DFT results

r2SCAN with HSE06's shift predicts that amorphous Al68Zr19Si13 oxide (remark: a learned potential made the glass) has a calculated optical band gap (Tauc) of 5.64 eV and a n(633 nm) of 1.749. r2SCAN with HSE06's shift gives amorphous Hf50Al21Si18Nb11 oxide (remark: a learned potential made the glass) a calculated optical band gap (Tauc) of 4.43 eV and a n(633 nm) of 1.950. r2SCAN+rVV10 gives a-Hf-Al-O-N (cation ratio Hf:Al = 62:38, N/(N+O) = 0.19) (remark: a learned potential made the glass) a mass density (ρ) of 7.749 g/cm3, a Young's modulus of 161 GPa, a mean coordination of the cations of 5.53, a mean bond length of 2.028 angstrom and a formation energy E_f of -3.14 eV per atom. r2SCAN predicts that amorphous La68Al13Si13Ti6 oxide (remark: a learned potential made the glass) has a static dielectric constant of 21.0.